Simulation summary

- diamond-structure Si (Fd-3m) in which Al replaces 1.56% of the atoms (N_Al = 7.7×10²⁰ cm⁻³), periodic array of neutral dopants, at the undoped r2SCAN lattice, no spin-orbit coupling: DFT (r2SCAN) (remark: not checked against measurements) Fermi level penetration into the valence band (rigid bands of the pure host, same hole density) 0.257 eV, rigid-band density of states at the Fermi level of the undoped host at the same hole concentration 4.7e+21 per eV per cm³